Simulation summary

formula	case	theory	remark	result
anatase TiO2 co-doped with 1 Be and 2 Sb on Ti sites per 8 formula units	lowest-energy config. found, stress σ = 0	r2SCAN+rVV10	this method missed its lab check; the rutile cell is partly reconstructed; these methods wrongly put other TiO2 phases below rutile	energy relative to the rutile phase 122.1 meV per formula unit
otherwise H-covered Ge(110)	reaction SiH2Cl2(g) → SiH2Cl* + Cl* (dissociative adsorption) at two bonded surface atoms (bare Ge and bare Ge), 1.36 nm² cell	HSE06-D3(BJ)//r2SCAN+rVV10	r2SCAN+rVV10 missed its lab check on barriers	activation barrier (from the adsorbed state) 0.43 eV; transition-state energy (relative to the separated reactants) -0.07 eV; reverse barrier 1.72 eV; overall barrier (largest rise from any state to a later one) 0.43 eV
gaseous ZrCpBr2	name: dibromo(cyclopentadienyl)zirconium	PBE0-D3(BJ)//ωB97X-D3(BJ)	not checked against measurements	vertical ionization energy 6.89 eV; adiabatic ionization energy 6.82 eV; vertical electron affinity 0.80 eV
amorphous Al2O3 with 7.2 OH per 100 Å² of surface	reaction O-H* + MoCl5 → O-MoCl4* + HCl at a full inhibitor layer of HCOOH (bound by HCOOH + OH* → CHO2* + H2O; 4.5 per nm²), A = 1.11 nm², P = 10 Pa	transition-state theory on rev-vdW-DF2//r2SCAN+rVV10	not checked against measurements; an unconfirmed saddle; one patch of a glass that a learned potential made; other bonds change too; the slab has a lower form; with estimated vibrations	Arrhenius activation energy of the reaction from the adsorbed state (400 °C) 2.27 eV; log10 of the rate constant of the reaction from the adsorbed state in s⁻¹ (400 °C) -3.8; log10 of the reverse rate constant in s⁻¹ (400 °C) 7.0; log10 of the reaction probability per collision (400 °C) -13.6
removal of one neutral iodine atom from gaseous GeBrI⁻ to leave GeBr⁻	-	ωB97M-V//ωB97X-D3(BJ)	not checked against measurements	dissociation energy at 0 K 3.07 eV
amorphous ternary oxide containing indium and zinc in a mole ratio of 1 to 2	Zn atom (bonded to 4 O; 2.52 Å from the defect) (the lower in coupling of 2 such) at interstitial H (charge -1; as a hydroxyl; nearest metals Zn at 2.5 Å, Zn at 2.5 Å, In at 2.5 Å, Zn at 2.6 Å and Zn at 2.8 Å)	r²SCAN	such values missed their lab check; a learned potential made the glass; metals trap two of the electrons, and in HSE06 such forms are almost never as stable as charge +1	quadrupole coupling C_Q of ⁶⁷Zn -30.0 MHz; field-gradient asymmetry η 0.53
InGaZnO4 in a low-density amorphous state at 4.75 g/cm³	In atom (neighbours O at 2.07, 2.07, 2.11 and 2.20 Å; nearest metal Ga at 3.21 Å; 2.62 Å from the defect) at an O vacancy (charge +2; the missing O was bonded to 3 In; nearest metals In at 2.4 Å, In at 2.6 Å, In at 2.9 Å, Zn at 3.1 Å and In at 4.0 Å)	r2SCAN ΔSCF	not checked against measurements; a learned potential made the glass; without the cell's charged background, about 0.2 eV higher per unit of positive charge	core-level In 3d binding-energy shift (relative to its element's mean in the defect-free film) 0.73 eV
bare W(110) slab	reaction Ru(EtCp)2 → C14H17Ru* + H* (by C-H scission; Ru(EtCp)2 = bis(ethylcyclopentadienyl)ruthenium) at a full inhibitor layer of 3-hexyne (bound by hexyne → C6H9* + ½ H2; 3.4 per nm²), less one molecule per cell,, A = 1.48 nm², P = 10 Pa	transition-state theory on optB88-vdW//r2SCAN+rVV10	not checked against measurements; assumes that the H is carried off; with estimated vibrations	log10 of the net rate per site in s⁻¹, ignoring competing reactions (150 °C) 0.1; log10 of the net rate per site in s⁻¹, ignoring competing reactions (250 °C) -0.3; log10 of the net rate per site in s⁻¹, ignoring competing reactions (350 °C) -0.5
[Fe(C2H3N3)(H2O)5]²⁺(aq) ⇌ [Fe(C2H2N3)(H2O)5]⁺(aq) + H⁺(aq)	ligand, in any protonation state: 1,2,4-triazole	ωB97M-V/C-PCM//B3LYP-D4 with no outer waters and a literature proton hydration energy	the same calculation in ωB97M-V/SMD missed its lab check	pKa at 25 °C 5.2
reaction of Ge(OH)3-NHGe(OH)3 (a model cluster for the oxidized germanium nitride surface) with H2O2 in water that breaks the Ge–N bond without O–O cleavage	with 3 extra explicit water molecules and 1 M etchant, via an associative route	LC-ωPBE-D3(BJ)/SMD//B3LYP-D4	this method missed its lab check	Gibbs energy of the reactant complex relative to the separated reactants (25 °C) 14.9 kJ/mol; Gibbs energy of the first intermediate relative to the separated reactants (adduct, 25 °C) 59.4 kJ/mol; Gibbs energy of the second transition state relative to the separated reactants (H transfer, 25 °C) 59.7 kJ/mol; Gibbs energy of the second intermediate relative to the separated reactants (adduct, 25 °C) 15.5 kJ/mol; Gibbs energy of the third transition state relative to the separated reactants (Ge-N breaks, 25 °C) 40.0 kJ/mol; Gibbs energy of the product complex relative to the separated reactants (25 °C) 14.6 kJ/mol
free pair of neutral nitrogen and iridium atoms	ΔE = E_pair − ΣE_atom, lowest electronic state identified	scalar-relativistic ωB97M-V	not checked against measurements	interaction energy (0.5 Å apart) 812.0 eV; interaction energy (0.6 Å apart) 445.6 eV; interaction energy (0.7 Å apart) 245.1 eV
free pair of neutral palladium and tin atoms	spin-polarized (unrestricted), lowest state found	scalar-relativistic r2SCAN	-	expectation value of S² (1.4 Å apart) 2.01; expectation value of S² (1.5 Å apart) 2.01; expectation value of S² (1.6 Å apart) 0.00; expectation value of S² (1.8 Å apart) 0.00; expectation value of S² (2 Å apart) 0.00; expectation value of S² (2.2 Å apart) 0.00